wurtzite aluminum nitride [P6_3mc, #186], complex formed by carbon at the nitrogen position and magnesium at the aluminum position, charge +1, spin 1/2, about C1 symmetry, nucleus: Al with 4 N at 1.87 to 1.99 Å, 3.0 Å from the atom with the most spin
functional: r2SCAN on HSE06 geometries
remark: this charge is never the stable one
quadrupole coupling constant CQ(²⁷Al): 8.79 MHz
local spin population from Voronoi analysis: 0.011 electrons